HISS gives an O vacancy near the interface of SiO2 on Si(110) (5.5 Å into the amorphous SiO2 from interface 2, at a site bonded to 2 Si) (remark: one site in one model; one charge is only metastable; the same calculation in HSE06 missed its lab check) a +1/0 CTL with respect to the VBM of Si of -1.16 eV.